Simulation summary

* trigonal SrCa2Nb3O9 (P-3m1, #164): optPBE-vdW density of states N(E) averaged over approximately E_F ± 0.4 eV 0.255 states/eV per atom
* hexagonal Y6ZnTe2 (P-62m, #189), Se dopant on a Te site, on 1 of 6 sublattice sites: DFT-LDA density of states N(E) averaged over approximately E_F ± 0.4 eV 1.266 states/eV per atom
* rhombohedral Ti4VAl2C3 (R-3m, #166), Cl dopant on a C site (next to 3 Ti and 3 V), on 1 of 12 sublattice sites: r2SCAN+D3(BJ)-ATM density of states N(E) averaged over approximately E_F ± 0.4 eV 0.429 states/eV per atom
* monoclinic Ta3TeSe5 (Cm, #8): r2SCAN+D3(BJ) density of states N(E) averaged over approximately E_F ± 0.4 eV 0.356 states/eV per atom, isotropic shear modulus μ (Hill approximation) 27.07 GPa, Hill-averaged Young's modulus 66.53 GPa, mixing energy relative to TaTe2 and TaSe2 in the C2/m structure 0.474 meV per atom, VRH Poisson's ratio 0.229
* TaNb3W3Mo (R3m), neutral Nb-on-W antisite (next to 1 Mo, 4 Nb, 3 Ta and 6 W), 32-atom cell: DFT (PBEsol) density of states N(E) averaged over approximately E_F ± 0.4 eV 0.740 states/eV per atom
* orthorhombic Ca2MnNi3As4 (C222, #21): r2SCAN meta-GGA density of states N(E) averaged over approximately E_F ± 0.4 eV 0.417 states/eV per atom, spin polarisation near the Fermi level 10.88 %, maximum spin magnetic moment on a single atom 3.864 μB
* tetragonal Ba2ScPd4Sn3 (P-4m2, #115), neutral Sn-site vacancy (4-fold site), calculated in a cell of 30 atoms: r2SCAN meta-GGA density of states N(E) averaged over approximately E_F ± 0.4 eV 0.626 states/eV per atom
* hexagonal MgYAu2 (P63/mmc, #194): HSEsol density of states N(E) averaged over approximately E_F ± 0.4 eV 0.443 states/eV per atom